Calculated properties

α-cristobalite SiO₂(101) surface with 4.9 single silanol groups per nm², band of the Si-O stretch of OH bonded to Si (mixed with the bend of OH bonded to Si; motion of the slab's own bonds; 3 modes per cell) at the reacting site before the step O-H* + SiPh(OMe)3 → O-SiPh(OMe)2* + MeOH, supercell cross-section 1.6 nm²; r2SCAN+rVV10; mean length of the stretching bonds 1.630 Å; Cartesian force constant between the bond's two atoms (along the bond) 26.3 eV/Å²; share of the named motion in the band 52 %